Relaxed structures from a DFT study of the etch step (*As)2(*AsBr)InBr → the surface without it + InBr(g) (InBr leaving; once the site has reacted with 1 Br2) on bare InAs(110)

They can include metastable forms and reference structures, such as a clean host or a free molecule. Learned potentials proposed many of the starting structures, and made any amorphous part.

A slab (30 As, 1 Br and 29 In atoms), relaxed in r2SCAN+rVV10 with the first 24 atoms held:
60
Lattice="12.9027 0 0 0 12.1648 0 0 0 25" pbc="T T F"
As 2.15 1.718 6.001
As 6.451 1.719 6
As 10.752 1.718 6.001
As 2.151 7.801 6
As 6.451 7.801 6
As 10.752 7.801 6
In 0 0.429 6.724
In 4.301 0.43 6.723
In 8.601 0.43 6.723
In 0 6.512 6.723
In 4.301 6.512 6.723
In 8.602 6.512 6.723
In 2.15 3.001 8.326
In 6.451 3 8.326
In 10.753 3.001 8.326
In 2.151 9.083 8.326
In 6.451 9.083 8.326
In 10.752 9.083 8.326
As 0 4.536 8.421
As 4.301 4.535 8.42
As 8.602 4.535 8.42
As 0 10.617 8.421
As 4.301 10.618 8.421
As 8.602 10.618 8.421
As 2.087 1.49 10.452
As 6.421 1.499 10.538
In 8.582 6.154 10.54
As 2.209 7.595 10.537
As 10.731 1.535 10.558
In 0.073 6.022 10.608
In 4.379 6.069 10.591
As 10.796 7.594 10.553
In 4.236 12.15 10.559
In 8.581 12.139 10.584
In 12.834 12.108 10.568
As 6.428 7.783 10.685
As 8.744 4.517 12.586
As 12.79 10.461 12.624
In 2.435 2.733 12.732
In 6.62 2.981 12.716
As 0.268 4.413 12.735
As 4.424 4.477 12.736
In 2.109 9.062 12.739
In 10.947 3.024 12.759
In 10.615 8.966 12.827
As 8.579 10.693 12.806
As 3.979 10.958 12.893
In 6.296 9.314 13.024
In 0.391 0.249 14.242
In 9.093 0.541 14.432
As 3.031 0.614 14.423
In 8.514 6.327 14.433
In 12.9 6.44 14.373
In 4.264 6.495 14.391
As 6.826 1.73 15.069
As 11.292 1.736 15.094
As 10.698 7.639 15.121
As 2.117 7.79 15.081
As 6.414 7.754 15.154
Br 7.719 3.687 16.207

A molecule (1 Br and 1 In atoms), relaxed in r2SCAN+rVV10:
2
pbc="F F F"
In -0.728 0.098 -1.046
Br 0.728 -0.098 1.046
